DFT results

compound & symmetry & system & method & remark & result \\
\hline
IrRh$_{2}$Zn & I4/mmm, No. 139 & (100) facet, 3.8 Å slab & PBEsol & - & density of states within about 0.2 eV of the Fermi energy 1.185 states/eV per atom \\
AgIn$_{2}$Sc$_{3}$ & P-3m1, No. 164 & (10-10) facet, 8.5 Å slab & HSEsol & - & density of states within about 0.2 eV of the Fermi energy 0.615 states/eV per atom \\
Au$_{2}$La & Imma, No. 74 & - & MS-PBEl & - & density of states within about 0.2 eV of the Fermi energy 0.729 states/eV per atom \\
BaInRh$_{2}$ & R-3m, No. 166 & (10-10) facet, 4.0 Å slab & LDA & - & density of states within about 0.2 eV of the Fermi energy 0.655 states/eV per atom \\
Cr$_{2}$W$_{3}$ & P4/mmm, No. 123 & (110) facet, 8.6 Å slab & HSEsol & - & density of states within about 0.2 eV of the Fermi energy 0.648 states/eV per atom \\
V3B4 & Immm & - & HISS & - & density of states within about 0.2 eV of the Fermi energy 0.275 states/eV per atom \\
NPtV$_{3}$ & C2/m, No. 12 & (100) facet, 13.2 Å slab & HSE03 & - & density of states within about 0.2 eV of the Fermi energy 0.629 states/eV per atom \\
CuMg$_{6}$Zn & I4/mmm, No. 139 & (100) facet, 4.4 Å slab & PBEsol & - & density of states within about 0.2 eV of the Fermi energy 0.491 states/eV per atom \\
La2AgGa2 & P4/mbm & (100) surface, 14.2 Å film & r2SCAN & - & density of states within about 0.2 eV of the Fermi energy 0.958 states/eV per atom \\
SrRh2Ga2 & I4/mmm & (100) surface, 6.5 Å film & HSE06 & - & density of states within about 0.2 eV of the Fermi energy 0.243 states/eV per atom \\
LaP$_{5}$Y$_{4}$ & Immm, No. 71 & - & r2SCAN & - & density of states within about 0.2 eV of the Fermi energy 0.065 states/eV per atom \\
MgPt3 & Pm-3m & (311) surface, 10.6 Å film & HISS & - & density of states within about 0.2 eV of the Fermi energy 0.510 states/eV per atom \\
ZrV4Ru5 & P4/mmm & (110) surface, 4.2 Å film & HSE06 & doubtful & density of states within about 0.2 eV of the Fermi energy 0.672 states/eV per atom \\
CuIn$_{4}$Pt$_{2}$ & R-3m, No. 166 & (10-11) facet, 7.4 Å slab & HSEsol & - & density of states within about 0.2 eV of the Fermi energy 0.348 states/eV per atom \\
Ru$_{2}$Ta$_{3}$W & Imma, No. 74 & (001) facet, 20.1 Å slab & r2SCAN+D3(BJ)-ATM & - & density of states within about 0.2 eV of the Fermi energy 0.591 states/eV per atom \\
ClHSc & R-3m, No. 166 & two-dimensional crystal, 3L & r2SCAN & - & density of states within about 0.2 eV of the Fermi energy 0.196 states/eV per atom \\
CoCu$_{2}$Pt & I4/mmm, No. 139 & - & r2SCAN & - & density of states within about 0.2 eV of the Fermi energy 0.549 states/eV per atom; average electron speed at the Fermi level 4.733 10⁵ m/s; degree of spin polarisation around E$_{F}$ -51.10 %; maximum local spin moment 2.175 Bohr magnetons \\
ordered TiIn$_{0.5}$Al$_{0.5}$ & P4/mmm, No. 123 & (110) facet, 6.1 Å slab & v2-sregTM & - & density of states within about 0.2 eV of the Fermi energy 1.219 states/eV per atom \\
Al$_{2}$MoTi & Imm2, No. 44 & - & vdW-DF3-opt2 & - & density of states within about 0.2 eV of the Fermi energy 0.721 states/eV per atom; average electron speed at the Fermi level 2.604 10⁵ m/s \\
Ir$_{2}$RhSc$_{4}$ & R-3m, No. 166 & (0001) facet, 14.6 Å slab & v2-sregTM & - & density of states within about 0.2 eV of the Fermi energy 0.571 states/eV per atom \\
Co$_{2}$Pt & Pnma, No. 62 & (100) facet, 7.7 Å slab & r2SCAN & - & density of states within about 0.2 eV of the Fermi energy 0.754 states/eV per atom; degree of spin polarisation around E$_{F}$ -62.74 %; maximum local spin moment 2.186 Bohr magnetons \\
VRh & Cmmm & - & r2SCAN & - & density of states within about 0.2 eV of the Fermi energy 0.584 states/eV per atom; average electron speed at the Fermi level 3.161 10⁵ m/s \\
Ag$_{2}$AuIn & I-4m2, No. 119 & - & rVV10 & - & density of states within about 0.2 eV of the Fermi energy 0.293 states/eV per atom; average electron speed at the Fermi level 12.70 10⁵ m/s \\
GePtZr$_{2}$ & - & thin (010)-oriented layer, slab thickness of about 8 Å, indexed in the ordered cell, Pt atoms nearest the surface replaced with Au & LDA & - & density of states within about 0.2 eV of the Fermi energy 0.872 states/eV per atom \\